[ωB97M-V/SMD//B3LYP-D4] H3PO4-facilitated splitting of the Si–N linkage of Si(NH2)3-N(SiH3)2 (a molecular model of silicon nitride) by water in aqueous media, 1 M etchant, 3 more waters treated explicitly, associative channel (remark: this method missed its lab check; the change with temperature is unreliable; probably overstates the barrier, as another protonated group would leave first; another of the molecules may react from a side branch more easily; ωB97M-V's Si-N barriers are far below those from measured etch rates): ΔG‡ at 80 °C (maximum rise in G from the reactants or any prior minimum) = 62.9 kJ/mol, log₁₀(k_TST/s⁻¹) per bond (80 °C, [etchant] = 1 M) = 3.6, ΔG‡ at 160 °C (maximum rise in G from the reactants or any prior minimum) = 63.7 kJ/mol, log₁₀(k_TST/s⁻¹) per bond (160 °C, [etchant] = 1 M) = 5.3
[ωB97M-V/SMD//B3LYP-D4] aqueous cleavage of the Si-O bond of SiF3-OAl(OH)3⁻ (a cluster model of a silicate of Al) by water (helped by H3PO4), 1 M etchant, 3 more waters treated explicitly, associative channel (remark: this method missed its lab check; the change with temperature is unreliable; the vibrations don't confirm a saddle; the metal has fewer neighbors than in many solids, so may react far more easily than its film; the metal may hold too few waters; forms with a further bridge, which can be much lower, were left out): ΔG‡ at 80 °C (maximum rise in G from the reactants or any prior minimum) = 47.2 kJ/mol, log₁₀(k_TST/s⁻¹) per bond (80 °C, [etchant] = 1 M) = 5.9, ΔG‡ at 160 °C (maximum rise in G from the reactants or any prior minimum) = 68.6 kJ/mol, log₁₀(k_TST/s⁻¹) per bond (160 °C, [etchant] = 1 M) = 4.7
[ωB97M-V/SMD//B3LYP-D4] Si-Cl cleavage in Si(SiH3)3-Cl by F⁻ (halogen-etched Si cluster model, aqueous), microsolvated with 1 extra H2O, 1 mol·L⁻¹ etchant, associative (via adduct) (remark: this method missed its lab check; the change with temperature is unreliable; rough, as its top isn't a saddle; with so few waters the barrier may be far off): ΔG‡ at 80 °C (maximum rise in G from the reactants or any prior minimum) = 30.1 kJ/mol, log₁₀(k_TST/s⁻¹) per bond (80 °C, [etchant] = 1 M) = 8.4
[ωB97M-V/SMD//B3LYP-D4] neutral hydrolysis of the Si–O bond in the Ga silicate model cluster SiF3-OGa(OH)2(H2O) in water, pure water, 3 explicit water molecules added, via the associative pathway (remark: this method missed its lab check; the change with temperature is unreliable; the metal has fewer neighbors than in many solids, so may react far more easily than its film; the metal may hold too few waters; forms with a further bridge, which can be much lower, were left out): ΔG‡ at 80 °C (maximum rise in G from the reactants or any prior minimum) = 38.7 kJ/mol, log10(k_Eyring/s⁻¹) per bond at 80 °C in pure water = 7.1, ΔG‡ at 160 °C (maximum rise in G from the reactants or any prior minimum) = 48.8 kJ/mol, log10(k_Eyring/s⁻¹) per bond at 160 °C in pure water = 7.1
[ωB97M-V/SMD//B3LYP-D4] Si-O bond breaking by H2O, with assistance from HF, in the water-solvated Si(OSiH3)3-OH cluster model of SiO2, 1 M etchant, 3 more waters treated explicitly, associative channel (remark: this method missed its lab check; the change with temperature is unreliable): ΔG‡ at 80 °C (maximum rise in G from the reactants or any prior minimum) = 96.3 kJ/mol, log₁₀(k_TST/s⁻¹) per bond (80 °C, [etchant] = 1 M) = -1.4
[ωB97M-V/SMD//B3LYP-D4] aqueous cleavage of the Sn-O bond of Sn(CH3)(OH)2-OSn(OH)2CH3 (a cluster model of a tin-oxo resist) by HF2⁻, 3 added explicit waters, c(etchant) = 1 mol/L, via initial addition of the new group to the metal (remark: this method missed its lab check; the change with temperature is unreliable; the metal has fewer neighbors than in many solids, so may react far more easily than its film; the metal may hold too few waters; ωB97M-V's barriers on metals are below measured ones; forms with a further bridge, which can be much lower, were left out): ΔG‡ at 80 °C (maximum rise in G from the reactants or any prior minimum) = 26.8 kJ/mol, log₁₀(k_TST/s⁻¹) per bond (80 °C, [etchant] = 1 M) = 8.9
[ωB97M-V/SMD//B3LYP-D4] breaking of the Si-N bond in a cluster model of SiCN, SiF3-NHSi(CH3)3, by HF with H3O⁺ participation in the aqueous phase, associative mechanism, 3 additional explicit waters, preformed etchant complex at 1 mol/L (remark: this method missed its lab check; the change with temperature is unreliable; another path, with a much lower barrier, may be taken instead; ωB97M-V's Si-N barriers are far below those from measured etch rates): overall free-energy barrier ΔG‡ (80 °C, largest climb from the reactants or any earlier minimum, even an off-pathway one) = 69.2 kJ/mol, log10 of the Eyring rate constant per bond (s⁻¹) at 80 °C and 1 M preassociated etchant = 2.6
[ωB97M-V/SMD//B3LYP-D4] reaction of H3O⁺(aq) with the GaN model cluster Ga(OH)F(H2O)-NHGa(OH)2(H2O) that hydrolyzes the Ga–N bond, 1 M etchant, +3 explicit H2O, hydrolytic cleavage (remark: this method missed its lab check; the change with temperature is unreliable; the metal has fewer neighbors than in many solids, so may react far more easily than its film; the metal may hold too few waters; ωB97M-V's barriers on metals are below measured ones; forms with a further bridge, which can be much lower, were left out): ΔG‡ at 80 °C (maximum rise in G from the reactants or any prior minimum) = 71.1 kJ/mol, log₁₀(k_TST/s⁻¹) per bond (80 °C, [etchant] = 1 M) = 2.4, ΔG‡ at 160 °C (maximum rise in G from the reactants or any prior minimum) = 75.5 kJ/mol, log₁₀(k_TST/s⁻¹) per bond (160 °C, [etchant] = 1 M) = 3.9
[ωB97M-V/SMD//B3LYP-D4] aqueous-phase silicon–nitrogen bond scission by two HF in silicon nitride modeled as the Si(NH2)F2-N(SiH3)2 cluster, associative mechanism, 3 additional explicit waters, preformed etchant complex at 1 mol/L (remark: this method missed its lab check; the change with temperature is unreliable; rough, as its top isn't a saddle; ωB97M-V's Si-N barriers are far below those from measured etch rates): ΔG‡ at 80 °C (maximum rise in G from the reactants or any prior minimum) = 49.6 kJ/mol, log10 of the Eyring rate constant per bond (s⁻¹) at 80 °C and 1 M preassociated etchant = 5.5
[ωB97M-V/SMD//B3LYP-D4] aqueous cleavage of the Si-Sb bond of SiF3-SbH2 (a cluster model of antimony-doped silicon) by water, pure water, 3 explicit water molecules added, via the associative pathway (remark: this method missed its lab check; the change with temperature is unreliable): ΔG‡ at 80 °C (maximum rise in G from the reactants or any prior minimum) = 65.7 kJ/mol, log10(k_Eyring/s⁻¹) per bond at 80 °C in pure water = 3.2, ΔG‡ at 160 °C (maximum rise in G from the reactants or any prior minimum) = 77.4 kJ/mol, log10(k_Eyring/s⁻¹) per bond at 160 °C in pure water = 3.6
[ωB97M-V/SMD//B3LYP-D4] the aqueous cleavage of the Ge-Si bond of GeH2(SiH3)-SiH3 (a cluster model of SiGe) by HF with H3O⁺, 3 further explicit waters, etchant at 1 mol/L, its parts already together, dissociative path (remark: this method missed its lab check; the change with temperature is unreliable; ωB97M-V's barriers for Ge and SiGe are far above those from measured etch rates): ΔG‡ at 80 °C (maximum rise in G from the reactants or any prior minimum) = 195.8 kJ/mol, log10 of the Eyring rate constant per bond (s⁻¹) at 80 °C and 1 M preassociated etchant = -16.1
[ωB97M-V/SMD//B3LYP-D4] aqueous-phase H2SO4 attack cleaving the Ti–N linkage of the Ti(OH)3-NHTi(OH)3 cluster representing an oxidized titanium nitride surface, reactants plus 3 explicit H2O, preformed etchant complex conc. 1 M, incoming group attaches to the metal first (remark: this method missed its lab check; the change with temperature is unreliable; the metal has fewer neighbors than in many solids, so may react far more easily than its film; the metal may hold too few waters; ωB97M-V's barriers on metals are below measured ones; forms with a further bridge, which can be much lower, were left out): ΔG‡ at 80 °C (maximum rise in G from the reactants or any prior minimum) = 28.7 kJ/mol, log10 of the Eyring rate constant per bond (s⁻¹) at 80 °C and 1 M preassociated etchant = 8.6, ΔG‡ at 160 °C (maximum rise in G from the reactants or any prior minimum) = 27.6 kJ/mol, log10 of the Eyring rate constant per bond (s⁻¹) at 160 °C and 1 M preassociated etchant = 9.6
[ωB97M-V/SMD//B3LYP-D4] aqueous cleavage of the Si-C bond of Si(OH)2-CH2 in the ring Si(OH)2CH2(SiH2CH2) (a cluster model of SiC or SiCO) by acid hydrolysis with H3O⁺, extra explicit H2O: 3, etchant: 1 mol/L, pathway: direct, no adduct (remark: this method missed its lab check; the change with temperature is unreliable; probably too high, as the hydronium must stay beside the bond): ΔG‡ at 80 °C (maximum rise in G from the reactants or any prior minimum) = 126.3 kJ/mol, log₁₀(k_TST/s⁻¹) per bond (80 °C, [etchant] = 1 M) = -5.8, ΔG‡ at 160 °C (maximum rise in G from the reactants or any prior minimum) = 142.1 kJ/mol, log₁₀(k_TST/s⁻¹) per bond (160 °C, [etchant] = 1 M) = -4.2
[ωB97M-V/SMD//B3LYP-D4] acid hydrolysis of the Si–C bond in SiF3-CH2Si(OH)3 (a cluster model of SiC or SiCO) by H3O⁺ in aqueous solution, 1 M etchant, 3 more waters treated explicitly, associative channel (remark: this method missed its lab check; the change with temperature is unreliable; probably too high, as the hydronium must stay beside the bond): ΔG‡ at 80 °C (maximum rise in G from the reactants or any prior minimum) = 197.7 kJ/mol, log₁₀(k_TST/s⁻¹) per bond (80 °C, [etchant] = 1 M) = -16.4, ΔG‡ at 160 °C (maximum rise in G from the reactants or any prior minimum) = 216.2 kJ/mol, log₁₀(k_TST/s⁻¹) per bond (160 °C, [etchant] = 1 M) = -13.1
[ωB97M-V/SMD//B3LYP-D4] HF-induced splitting of the Si–N bond in a water-solvated silicon nitride cluster (Si(OH)3-NHSiH3), 1 M etchant, 6 more waters treated explicitly, associative channel (remark: this method missed its lab check; the change with temperature is unreliable; ωB97M-V's Si-N barriers are far below those from measured etch rates): ΔG‡ at 80 °C (maximum rise in G from the reactants or any prior minimum) = 56.6 kJ/mol, log₁₀(k_TST/s⁻¹) per bond (80 °C, [etchant] = 1 M) = 4.5
[ωB97M-V/SMD//B3LYP-D4] the aqueous cleavage of the Hf-O bond of Hf(OH)3-OHf(OH)3 (a cluster model of HfO2) by HF, 4 further explicit waters, etchant at 1 mol/L, a path on which the metal first binds the new group (remark: this method missed its lab check; the change with temperature is unreliable; the metal has fewer neighbors than in many solids, so may react far more easily than its film; the metal may hold too few waters; ωB97M-V's barriers on metals are below measured ones; forms with a further bridge, which can be much lower, were left out): ΔG‡ at 80 °C (maximum rise in G from the reactants or any prior minimum) = 55.8 kJ/mol, log₁₀(k_TST/s⁻¹) per bond (80 °C, [etchant] = 1 M) = 4.6